Computed values

- orthorhombic Zr$_2$Fe$_2$Al (space group Cmmm): r2SCAN log-log slope of magnetic moment versus volume 1.26, bulk modulus (K) 117 GPa
- orthorhombic TiWO$_4$ (space group Cmmm): r²SCAN+U electron effective mass along [100] 0.59 m₀, m$_e$* along c 0.98 m₀, effective electron mass in the b direction 7.0 m₀
- LaMgAgSn2 (space group I-4m2): r2SCAN mean atoms-in-molecules (AIM) basin volume for La 25.9 Å3, mean atoms-in-molecules (AIM) basin volume for Mg 7.1 Å3, mean atoms-in-molecules (AIM) basin volume for Ag 25.6 Å3, mean atoms-in-molecules (AIM) basin volume for Sn 34.6 Å3
- ScHfNi2Sb2 (space group I-42d): r2SCAN main component V$_{zz}$ of the EFG tensor at Sb -1.35 ×10²¹ V/m², EFG asymmetry (Sb) 0.66, magnitude of the Sb quadrupole coupling constant 17.7 MHz, highest-frequency Sb NQR line 4.95 MHz
- Ca2ZnGa2 (space group C2/m): r2SCAN shortest Zn–Ga distance 2.57 Å, first-neighbor distance r(Ga–Ga) 2.62 Å, shortest Ca–Ga distance 3.11 Å
- hexagonal BaYPd$_4$In$_2$ (space group P$\bar{6}$m2): r2SCAN main component V$_{zz}$ of the EFG tensor at Ba -15.4 ×10²¹ V/m², EFG asymmetry (Ba) 0.00, magnitude of the Ba quadrupole coupling constant 87.7 MHz, highest-frequency Ba NQR line 43.8 MHz, main component V$_{zz}$ of the EFG tensor at Y -4.49 ×10²¹ V/m², EFG asymmetry (Y) 0.00
- orthorhombic Mg$_6$Bi$_3$Sb (space group Cmc2$_1$): r²SCAN+rVV10 electron density-of-states effective mass 0.28 m₀, effective density of states in the conduction band at 300 K 3.7e+18 per cm³, energy separation to the next conduction band 0.00 eV, effective hole mass 0.54 m₀, m*$_{DOS}$,h 0.63 m₀, effective density of states at the valence band edge at 300 K 1.3e+19 per cm³
- triclinic C$_6$H$_4$BaN$_2$O$_5$ (space group P$\bar{1}$): r²SCAN + spin-orbit coupling spin-orbit-induced spin splitting in the valence band 0.00 meV, linear spin-splitting coefficient for holes 0.00 eV Å, conduction-electron spin splitting 0.00 meV, linear spin-splitting coefficient of the conduction band 0.00 eV Å
- monoclinic Sb$_2$Te$_3$ (space group C2/m): r²SCAN+rVV10 theoretical minimum direct band gap with spin-orbit coupling 0.46 eV
- monoclinic K$_3$NpV$_2$Se$_6$ (space group C2/m): r²SCAN+rVV10 unscreened plasma frequency 0.37 eV, √⟨v_F²⟩ 0.47 ×10⁵ m/s, bulk resistivity × electron mean free path 175 ×10⁻¹⁶ Ω m², ω$_p$,min 0.34 eV, plasma frequency along the direction where it is highest 0.40 eV, product of bulk resistivity and mean free path (ρ$_{0λ}$) along the optimal axis 148 ×10⁻¹⁶ Ω m²
- tetragonal Sc$_{10}$Sn$_4$N$_3$ (space group I4/mmm): r2SCAN Sc 3d PDOS at E$_F$ (states/eV/Sc atom) 0.91, Sn 5s PDOS at E$_F$ (states/eV/Sn atom) 0.005, Sn 5p PDOS at E$_F$ (states/eV/Sn atom) 0.091, N 2p PDOS at E$_F$ (states/eV/N atom) 0.038
- tetragonal La$_2$Rh$_2$Au (space group P4/mbm): r2SCAN color coordinate L* 79, a* 0.00, CIELAB b* (+ yellow, − blue) 3, CIELAB chroma 3
- rhombohedral BaPdF$_6$ (space group R$\bar{3}$): r2SCAN CBM effective mass 4.20 m₀
- orthorhombic CaGa$_6$Al$_2$ (space group Immm): r2SCAN color coordinate L* 87, a* -1, CIELAB b* (+ yellow, − blue) -3, CIELAB chroma 3
- CsTlSc2Br8 (space group R-3): HSE06 theoretical bandgap 4.67 eV
- Ti7Ga2 (space group P-3m1): r2SCAN formation energy -0.26 eV atom⁻¹